Computed values

HSE06 + Boltzmann transport with a constant mean free path predicts that Sc2Rh5GaB2 in P4/mbm (r2SCAN structure) (remark: not checked against measurements) has a Δρ⊥/ρ0 (orbital, averaged over three axes, Bλ = 100 T·nm) of 2.4 %, a Δρ⊥/ρ0 (orbital, averaged over three axes, Bλ = 1000 T·nm) of 67 %, an orbital contribution to the longitudinal magnetoresistance at Bλ = 100 T nm, averaged over x, y and z of 1.5 % and an orbital contribution to the longitudinal magnetoresistance at Bλ = 1000 T nm, averaged over x, y and z of 41 %.
LAK on r²SCAN geometries predicts that an In atom (neighbours O at 2.12, 2.19, 2.20, 2.21 and 2.26 Å; H at 2.06 Å; nearest metal In at 3.22 Å; 2.06 Å from the defect) at interstitial H (charge -1; as H on metal; nearest metals In at 2.1 Å, In at 2.1 Å, Zn at 2.7 Å, Ga at 2.7 Å and In at 2.7 Å) in InGaZnO4 in the amorphous phase (remark: such values missed their lab check, which had only other elements; a learned potential made the glass; usually not the lowest form at this charge; the sign means little, as η is near 1) has a C_Q (e²qQ/h) of ¹¹⁵In of 135 MHz and an EFG asymmetry parameter η of 0.96.
transition-state theory on optB88-vdW//r²SCAN+rVV10 predicts that RuO4 adsorbed on bare tetragonal W2N(001), of the β-Mo2N type (1.46 nm² cell, gas at 10 Pa) (remark: not checked against measurements; its electronic state is in doubt; the slab has a lower form) has a log₁₀ of the equilibrium fractional surface coverage of the undissociated molecule at 250 °C, reactions excluded of 0.0.
optB88-vdW//rev-vdW-DF2 predicts that the reaction MoO2(acac)2(g) + CH3CH(CH3)OH(g) → Mo(s) + CH3C(CH3)O(g) + 4 CH3CHO(g) + 2 CO(g) (acac: acetylacetonate) (remark: this method missed its lab check, putting depositions too far uphill) has a ΔE_elec of reaction of 6.28 eV, a reaction free energy at 200 °C with each gas at 1 bar of 1.66 eV, a reaction free energy at 300 °C with each gas at 1 bar of 0.81 eV and a reaction free energy at 400 °C with each gas at 1 bar of -0.04 eV.
PBE0-D3(BJ)//ωB97X-D3(BJ) predicts that the CN⁻ + C2H fragmentation channel in DEA to gaseous HC3N (parent molecule: cyanoacetylene) (remark: not checked against measurements) has a thermochemical threshold at 0 K of 2.93 eV.
rev-vdW-DF2 gives SiH adsorbed on Rh(111) (1.01 nm² cell) a work function at an adsorbate density of 1.0 nm⁻² of 5.24 eV, an average Bader charge per adsorbate at a coverage of 1.0 nm⁻² of 0.89 e, a work function at an adsorbate density of 4.0 nm⁻² of 4.73 eV, an average Bader charge per adsorbate at a coverage of 4.0 nm⁻² of 0.87 e, a work function at an adsorbate density of 6.0 nm⁻² of 4.46 eV and an average Bader charge per adsorbate at a coverage of 6.0 nm⁻² of 0.86 e.
rev-vdW-DF2 predicts that the reaction AlF2I* → AlF2* + I* on Al/Ir-terminated IrAl(110) (remark: this method missed its lab check; DFT didn't follow the whole path) has an ETS − E(gas-phase reactant) of -2.60 eV.
r²SCAN on HSE06 geometries predicts that a Si dopant on a Zr site in baddeleyite (zirconium(IV) oxide) (charge +1, spin 1/2, about C1 symmetry, nucleus: O with 2 Zr at 2.08 to 2.12 Å and 1 O at 2.38 Å, with the most spin) has a ¹⁷O quadrupole coupling constant of -12.4 MHz and an atomic spin population (Voronoi partitioning) of 0.757 electrons.
ωB97M(2)//PBE0-D3(BJ) gives the gas-phase reaction CH3CH2CCH → CH3CHCCH + H (remark: not checked against measurements) a 298 K enthalpy of reaction of 373.3 kJ/mol.
r²SCAN+rVV10//rev-vdW-DF2 predicts that the dissociation of HCN* into CH* and N* on the Si-terminated TiSi(210) surface (lattice parameters b < c < a) (remark: not checked against measurements) has a reaction energy at infinite separation of the adsorbed species of -0.67 eV.
rev-vdW-DF2 gives subsurface O interstitial in Pd(111) (1.7 O atoms/nm², most stable site 2.15 to 4.3 Å deep) (remark: this method missed its lab check on pure metals) an O absorption energy relative to H2O(g) − H2(g) (negative if exothermic) of 2.99 eV and a ΔE relative to on-surface O of 2.08 eV.
DFT-PBEsol predicts that In diffusion within the Σ5 symmetric tilt grain boundary with (210) boundary plane and [001] tilt axis in fcc Cu (remark: the same calculation in r2SCAN missed its lab check) has an energy barrier for In interstitial or interstitialcy migration along [001] of 1.30 eV and an energy barrier for In interstitial or interstitialcy migration along [1-20] of 1.30 eV.